Simulation summary

When an O atom (bonded to 1 In and 2 Zn at 1.88 to 2.01 Å) in amorphous InGaZnO$_4$ with a low mass density of 4.75 g cm⁻³ (defect-free, quenched sample 2) is calculated with r2SCAN with semicore states (remark: such values missed their lab check; a learned potential made the glass), the NQCC C_Q for ¹⁷O is 5.12 MHz.